Simulation summary

When C diffusion along the Σ3(111)[1-10] symmetric tilt GB in fcc Rh is calculated with RPBE (remark: the same calculation in r2SCAN missed its lab check), the activation energy including any defect formation (along [1-10]) is 1.34 eV, the activation energy including any defect formation (along [11-2]) is 1.34 eV, the activation energy in the easiest direction minus the bulk's is -0.20 eV and the activation energy in the easiest direction minus the bulk's, plus the segregation energy is -0.20 eV. When Cl diffusion along the Σ5(310)[001] symmetric tilt GB in bcc Mo is calculated with DFT-r2SCAN (remark: this method missed its lab check), the activation energy including any defect formation (along [001]) is 1.18 eV, the activation energy including any defect formation (along [1-30]) is 1.18 eV, the activation energy in the easiest direction minus the bulk's is -1.89 eV and the activation energy in the easiest direction minus the bulk's, plus the segregation energy is -3.69 eV. When Ni migration along the Σ5 (210)[001] symmetric tilt grain boundary in fcc Cu is calculated with DFT-PBEsol (remark: the same calculation in r2SCAN missed its lab check), the activation energy including any defect formation (along [1-20]) is 0.95 eV. We ran RPBE on Ni diffusion along the Σ3(111)[1-10] symmetric tilt GB in fcc Al (remark: the same calculation in r2SCAN missed its lab check) and found that its activation energy including any defect formation (along [1-10]) is 1.35 eV, its activation energy including any defect formation (along [11-2]) is 1.35 eV, its activation energy in the easiest direction minus the bulk's is -0.09 eV and its activation energy in the easiest direction minus the bulk's, plus the segregation energy is -0.08 eV.